Task: estimate the HISS result for copper disulphide(10-10) surface (space group R-3m, No. 166) (8.4 Å slab) (remark: doubtful: it includes the strain energy of another functional's geometry).
Answer: surface energy γ 0.26 J/m2

Q: What does r²SCAN give for Ti3Cu4Ge2(10-10) surface (space group P-62m, No. 189) (5.3 Å slab)?
A: The surface energy γ is 2.10 J/m2.

Q: What does SevenNet-l3i5 (machine-learned potential) give for CdHgZn3Se5(100) surface (space group Imm2, No. 44) (4.1 Å slab)?
A: The surface energy γ is 0.21 J/m2.

Q: What does EAM (force field) give for FeCo2Ni4(11-20) surface (space group R3m, No. 160) (6.1 Å slab)?
A: The surface energy γ is 2.07 J/m2.

Task: estimate the PET-OMat-S (machine-learned potential) result for SrMgZn2Ge2(11-20) surface (space group P-3m1, No. 164) (8.6 Å slab).
Answer: surface energy γ 0.52 J/m2

Q: What does vdW-DF-cx give for Hg3STe2(100) surface (space group Imm2, No. 44) (8.9 Å slab) (remark: doubtful: it includes the strain energy of another functional's geometry)?
A: The surface energy γ is 0.25 J/m2.

Task: estimate the HISS+SOC result for BeTlBr3(001) surface (space group C2/m, No. 12) (16.3 Å slab) (remark: doubtful: it includes the strain energy of another functional's geometry).
Answer: surface energy γ 0.02 J/m2

Task: estimate the MACE-MPA-0 (machine-learned potential) result for PdAuNiSn2(11-20) surface (space group P3m1, No. 156) (4.4 Å slab).
Answer: surface energy γ 0.70 J/m2

Task: estimate the HSE06 result for Rh4Co5(100) surface (space group I4/mmm, No. 139) (7.7 Å slab) (remark: doubtful: it includes the strain energy of another functional's geometry).
Answer: surface energy γ 2.16 J/m2

Q: What does GGA-PBEsol give for K2PdS2(010) surface (space group Cmc21, No. 36) (5.7 Å slab)?
A: The surface energy γ is 0.35 J/m2.

Q: What does HISS give for YZnAsO(11-20) surface (space group R-3m, No. 166) (7.8 Å slab) (remark: doubtful: it includes the strain energy of another functional's geometry)?
A: The surface energy γ is 0.87 J/m2.

Task: estimate the GGA-PBEsol result for the (010) surface of MgLa2PtO6 (space group P21/c) (8.5 Å film).
Answer: surface energy γ 1.54 J/m2

Task: estimate the GGA-PBEsol result for Pb3Se2Te(110) surface (space group P2/m, No. 10) (11.4 Å slab).
Answer: surface energy γ 0.43 J/m2

When CaF2 (fluorite, Fm-3m) is measured, the surface energy is 0.45 J/m² (controlled cleavage).
Task: estimate the HSEsol result for calcium difluoride(311) surface (space group Fm-3m, No. 225) (8.2 Å slab) (remark: doubtful: it includes the strain energy of another functional's geometry).
Answer: surface energy γ 1.05 J/m2

Q: What does MACE-MPA-0 (machine-learned potential) give for lanthanum orthoantimonate(001) surface (space group I41/a, No. 88) (5.8 Å slab)?
A: The surface energy γ is 0.73 J/m2.

Task: estimate the optB88-vdW result for RuPt2(001) surface (space group I4/mmm, No. 139) (17.5 Å slab) (remark: doubtful: it includes the strain energy of another functional's geometry).
Answer: surface energy γ 1.93 J/m2

Task: estimate the GGA-PBEsol result for Au2In3(0001) surface (space group P63/mmc, No. 194) (19.9 Å slab).
Answer: surface energy γ 0.74 J/m2

Task: estimate the HSE06 result for Mn2CoNi(100) surface (space group I-4m2, No. 119) (7.0 Å slab) (remark: doubtful: it includes the strain energy of another functional's geometry).
Answer: surface energy γ 1.10 J/m2

Task: estimate the HSE06 result for potassium tin tribromide(100) surface (space group Cmcm, No. 63) (8.6 Å slab) (remark: doubtful: it includes the strain energy of another functional's geometry).
Answer: surface energy γ 0.12 J/m2

Task: estimate the rVV10 result for the (001) surface of PbPo (space group Fm-3m) (13.1 Å film) (remark: doubtful: it includes the strain energy of another functional's geometry).
Answer: surface energy γ 0.32 J/m2

Task: estimate the GGA-PBEsol result for the (001) surface of IrAg2Zn8 (space group Immm) (17.0 Å film).
Answer: surface energy γ 1.13 J/m2

Task: estimate the MACE-MPA-0 (machine-learned potential) result for the (111) surface of VW (space group Fd-3m) (14.1 Å film).
Answer: surface energy γ 3.24 J/m2

Q: What does LDA give for Ga2STe2(100) surface (space group Imm2, No. 44) (12.3 Å slab) (remark: doubtful: it includes the strain energy of another functional's geometry)?
A: The surface energy γ is 0.45 J/m2.

Q: What does GGA-PBEsol give for Sc2Au2Zn3(100) surface (space group C2/m, No. 12) (8.8 Å slab)?
A: The surface energy γ is 1.45 J/m2.

Task: estimate the GGA-PBEsol result for the (101) surface of YGeS (space group P4/nmm) (10.3 Å film).
Answer: surface energy γ 0.97 J/m2

Q: What does r2SCAN+SOC give for La3Cu(110) surface (space group P4/mmm, No. 123) (10.3 Å slab)?
A: The surface energy γ is 0.73 J/m2.

Task: estimate the LDA result for NiAg2Al5(11-20) surface (space group R3m, No. 160) (4.3 Å slab) (remark: doubtful: it includes the strain energy of another functional's geometry).
Answer: surface energy γ 1.39 J/m2

Task: estimate the GGA-PBEsol result for the (110) surface of Ta2Pd3 (space group I4/mmm) (4.0 Å film).
Answer: surface energy γ 2.39 J/m2

Q: What does r²SCAN give for the (100) surface of YScCr2O8 (space group I-4m2) (3.5 Å film)?
A: The surface energy γ is 0.69 J/m2.

Task: estimate the r²SCAN result for a (010)-oriented surface of paolovite (Pd2Sn) (6.5 Å slab).
Answer: surface energy γ 1.18 J/m2

Task: estimate the GGA-PBEsol result for the (10-11) surface of La4ZnAl2 (space group R-3m) (8.9 Å film).
Answer: surface energy γ 1.01 J/m2

Task: estimate the r2SCAN+SOC result for the (110) surface of Au8Ag (space group I4/mmm) (18.3 Å film) (remark: doubtful: it includes the strain energy of another functional's geometry).
Answer: surface energy γ 1.05 J/m2